AgMnF4 [P21/c] by r²SCAN+U -> electron mass (at 14° from [10−1]) 2.2 m_e, electron mass (along b) 4.2 m_e, electron mass (at 17° from [101]) 6.1 m_e
orthorhombic TlSrCrF₆ [Imma, no. 74] by r²SCAN+U -> electron mass (along a) 0.84 m_e, electron mass (along c) 14 m_e, electron mass (along b) 23 m_e
rhombohedral CaSc₂ZrO₆ [R3, no. 146] by r2SCAN -> electron mass (in the ab plane) 3.7 m_e, electron mass (along c) 8.8 m_e
C20H16Br2CuN8S2 [P-1] by r²SCAN+rVV10 -> electron mass (along [110]) 3.2 m_e
orthorhombic NaAgMnBr₄ [Imma, no. 74] by r²SCAN+U+rVV10 -> electron mass (along a) 0.32 m_e, electron mass (along b) 0.34 m_e, electron mass (along c) 0.38 m_e
tetragonal strontium hydride bromide [P4/nmm, no. 129] by r2SCAN -> electron mass (in the ab plane) 0.45 m_e, electron mass (along c) 0.88 m_e
monoclinic C₁₉H₁₁NO₂ [Pc, no. 7] by r²SCAN+rVV10 -> electron mass (at 30° from the normal to the bc plane) 8.2 m_e, electron mass (at 19° from [10−1]) 16 m_e, electron mass (along b) 17 m_e
orthorhombic FrMnFeF₆ [Imma, no. 74] by r²SCAN+U -> electron mass (along b) 3.6 m_e, electron mass (along c) 12 m_e, electron mass (along a) 23 m_e
hexagonal La₃LuBeS₇ [P6₃, no. 173] by r2SCAN -> electron mass (in the ab plane) 26 m_e, electron mass (along c) 0.34 m_e
KZrVO5 [C2/c] by r2SCAN -> electron mass (at 13° from [101]) 0.89 m_e, electron mass (along b) 1.3 m_e, electron mass (at 10° from [10−1]) 2.5 m_e
hexagonal Cs₅CuP₂ [P6₃/mmc, no. 194] by r²SCAN+rVV10 -> electron mass (in the ab plane) 0.46 m_e, electron mass (along c) 0.32 m_e
Mg2Zn3SeS4 [I-4m2] by r2SCAN -> electron mass (in the ab plane) 0.23 m_e, electron mass (along c) 0.24 m_e
monoclinic Cd₃Ga₂Cl₈ [C2/m, no. 12] by r²SCAN+rVV10 -> electron mass (at 19° from the normal to the ab plane) 0.56 m_e, electron mass (along b) 0.67 m_e, electron mass (at 19° from a) 0.92 m_e
orthorhombic KCaVO₄ [Cmcm, no. 63] by r2SCAN -> electron mass (along a) 1.4 m_e, electron mass (along b) 1.7 m_e, electron mass (along c) 4.7 m_e
tetragonal Cs₃WF₆ [P4/mnc, no. 128] by r²SCAN+U -> electron mass (in the ab plane) 0.45 m_e, electron mass (along c) 0.49 m_e
trigonal LaAlIrO₆ [P3̄1c, no. 163] by r2SCAN -> electron mass (in the ab plane) 2.7 m_e, electron mass (along c) 6.7 m_e